{"compound": "CoNi4Zn2Al3", "space_group": "#123", "method": "DFT (r2SCAN)", "net magnetic moment μ [Bohr magnetons per atom]": 0.00}
{"compound": "BeSc2CS2", "space_group": "#160", "method": "r2SCAN+rVV10", "net magnetic moment μ [Bohr magnetons per atom]": 0.00}